First-principles data

[ωB97M-V//ωB97X-D3(BJ)] dissociative ionization of gas-phase InF2I by electron impact to give InF2⁺ + I + 2e⁻ (remark: not checked against measurements): thermochemical onset at 0 K = 11.52 eV
[PBE0-D3(BJ)//ωB97X-D3(BJ)] gas-phase dissociative electron attachment e⁻ + GaMe2(NHMe) → GaMe2 + NHMe⁻ (remark: not checked against measurements): thermochemical onset at 0 K = 3.25 eV
[ωB97M-V//ωB97X-D3(BJ)] gas-phase dissociative ionization e⁻ + AlH(NMe3) → AlH⁺ + NMe3 + 2 e⁻ (remark: not checked against measurements): thermochemical onset at 0 K = 8.87 eV
[r2SCAN-D4//ωB97X-D3(BJ)] the gas-phase dissociative electron attachment e⁻ + MoCp2(OMe)2 → MoCp2(OMe)⁻ + OCH3 (remark: not checked against measurements): thermochemical onset at 0 K = 1.58 eV
[ωB97M-V//ωB97X-D3(BJ)] the gas-phase dissociative electron attachment e⁻ + AlH2(SMe) → AlH(SMe)⁻ + H (remark: not checked against measurements): thermochemical onset at 0 K = 2.05 eV
[r2SCAN-D4//ωB97X-D3(BJ)] the gas-phase dissociative ionization e⁻ + InF2(OH) → InF(OH) + F⁺ + 2 e⁻ (remark: not checked against measurements): thermochemical onset at 0 K = 21.89 eV
[B2GP-PLYP-D3(BJ)//ωB97X-D3(BJ)] gas-phase dissociative ionization e⁻ + SnH2Et2 → SnHEt2 + H⁺ + 2 e⁻ (remark: not checked against measurements): thermochemical onset at 0 K = 16.71 eV
[PBE0-D3(BJ)//ωB97X-D3(BJ)] gas-phase ion-pair formation e⁻ + Pt(cod) → Pt⁻ + cod⁺ + e⁻, cod: 1,5-cyclooctadiene (remark: not checked against measurements): thermochemical onset at 0 K = 8.96 eV
[B2GP-PLYP-D3(BJ)//ωB97X-D3(BJ)] gas-phase ion-pair formation e⁻ + In(vinyl)3 → In(vinyl)2⁺ + C2H3⁻ + e⁻ (remark: not checked against measurements): thermochemical onset at 0 K = 8.39 eV
[r2SCAN-D4//ωB97X-D3(BJ)] gas-phase dissociative electron attachment e⁻ + Zn(NHMe) → Zn + NHMe⁻ (remark: not checked against measurements): thermochemical onset at 0 K = 0.47 eV
[r2SCAN-D4//ωB97X-D3(BJ)] gas-phase dissociative ionization e⁻ + Ru(EtCp)Me → RuMe + EtCp⁺ + 2 e⁻ (remark: not checked against measurements; a ground state's spin is unsure): thermochemical onset at 0 K = 11.56 eV
[r2SCAN-D4//ωB97X-D3(BJ)] dissociative ionization of gaseous CClBr3 into CBr3 + Cl⁺ + 2 e⁻ by electron impact: thermochemical onset at 0 K = 15.75 eV
[r2SCAN-D4//ωB97X-D3(BJ)] electron-induced ion-pair dissociation of gaseous Co(CO)(NO)(N2) into N2⁺ and Co(CO)(NO)⁻ (remark: not checked against measurements): thermochemical onset at 0 K = 14.99 eV
[ωB97M-V//ωB97X-D3(BJ)] the gas-phase dissociative electron attachment e⁻ + Ti(SiH3)4 → Ti(SiH3)3 + SiH3⁻ (remark: not checked against measurements; unsure, as CCSD(T) disagrees): thermochemical onset at 0 K = 0.12 eV
[B2GP-PLYP-D3(BJ)//ωB97X-D3(BJ)] gas-phase ion-pair formation e⁻ + Sc(vinyl)Cl2 → Sc(vinyl)Cl⁺ + Cl⁻ + e⁻ (remark: not checked against measurements): thermochemical onset at 0 K = 8.13 eV
[PBE0-D3(BJ)//ωB97X-D3(BJ)] dipolar dissociation (DD) channel e⁻ + BrCN → [CN]⁻ + Br⁺ + e⁻ (gas phase), parent molecule: cyanogen bromide (remark: not checked against measurements): thermochemical onset at 0 K = 11.83 eV
[ωB97M-V//ωB97X-D3(BJ)] the gas-phase dissociative electron attachment e⁻ + PbOCl2 → PbCl2⁻ + O (remark: not checked against measurements): thermochemical onset at 0 K = -0.97 eV
[r2SCAN-D4//ωB97X-D3(BJ)] the gas-phase dissociative electron attachment e⁻ + Hf(MeCp)2(OMe) → Hf(MeCp)2 + OCH3⁻ (remark: not checked against measurements; a ground state's spin is unsure): thermochemical onset at 0 K = 3.54 eV
[ωB97M-V//ωB97X-D3(BJ)] dissociative electron attachment to gas-phase Mo(CO)(NH3) producing Mo(NH3)⁻ and CO (remark: not checked against measurements): thermochemical onset at 0 K = 0.87 eV
[PBE0-D3(BJ)//ωB97X-D3(BJ)] ionizing electron–B(SiCl3)Cl2 collision producing BCl2 + SiCl3⁺ + 2e in the gas phase (remark: not checked against measurements): thermochemical onset at 0 K = 11.55 eV
[r2SCAN-D4//ωB97X-D3(BJ)] gas-phase dissociative electron attachment e⁻ + EtSH → CH3CHSH⁻ + H, parent molecule: ethanethiol (remark: not checked against measurements): thermochemical onset at 0 K = 3.34 eV
[B2GP-PLYP-D3(BJ)//ωB97X-D3(BJ)] gas-phase dissociative electron attachment e⁻ + iPr-amd → (CH3)2CHNC(CH3)N + iPr⁻, parent molecule: the neutral radical of the N,N'-diisopropylacetamidinato ligand (remark: not checked against measurements): thermochemical onset at 0 K = 3.44 eV
[r2SCAN-D4//ωB97X-D3(BJ)] dissociative ionization of gas-phase IrO2I2 by electron impact to give IrO2I⁺ + I + 2e⁻ (remark: not checked against measurements): thermochemical onset at 0 K = 10.28 eV
[r2SCAN-D4//ωB97X-D3(BJ)] gas-phase dissociative ionization e⁻ + Mg(NEtMe)(OH) → Mg(NEtMe)⁺ (rearranged) + OH + 2 e⁻ (remark: not checked against measurements): thermochemical onset at 0 K = 11.18 eV
[PBE0-D3(BJ)//ωB97X-D3(BJ)] dissociative electron attachment to gas-phase PH(CF3) producing PH⁻ and CF3 (remark: not checked against measurements): thermochemical onset at 0 K = 1.79 eV
[r2SCAN-D4//ωB97X-D3(BJ)] gas-phase dissociative electron attachment e⁻ + As(OMe)2 → As(OMe) + OCH3⁻ (remark: not checked against measurements): thermochemical onset at 0 K = 1.48 eV
[ωB97M-V//ωB97X-D3(BJ)] gas-phase ion-pair formation e⁻ + IrCp(C2H4) → IrCp⁻ + C2H4⁺ + e⁻ (remark: not checked against measurements): thermochemical onset at 0 K = 11.99 eV
[CCSD(T)//ωB97X-D3(BJ)] Ga(OH2) + H⁻ channel of DEA to gaseous GaH(OH2) (remark: not checked against measurements): thermochemical onset at 0 K = 2.15 eV
[PBE0-D3(BJ)//ωB97X-D3(BJ)] the gas-phase dissociative ionization e⁻ + WOCl4(OMe2) → WCl4(OMe2)⁺ + O + 2 e⁻ (remark: not checked against measurements): thermochemical onset at 0 K = 13.20 eV
[ωB97M-V//ωB97X-D3(BJ)] COF2 + H⁻ channel of DEA to gaseous CHF2O, parent molecule: difluoromethoxy radical (remark: not checked against measurements): thermochemical onset at 0 K = -0.56 eV
[PBE0-D3(BJ)//ωB97X-D3(BJ)] gas-phase dissociative ionization e⁻ + Zn(NMe2)2 → Zn(NMe2)⁺ + NMe2 + 2 e⁻ (remark: not checked against measurements): thermochemical onset at 0 K = 9.95 eV
[PBE0-D3(BJ)//ωB97X-D3(BJ)] gas-phase dissociative electron attachment e⁻ + BMe2(OEt) → BMe(OEt)⁻ + CH3 (remark: not checked against measurements): thermochemical onset at 0 K = 4.23 eV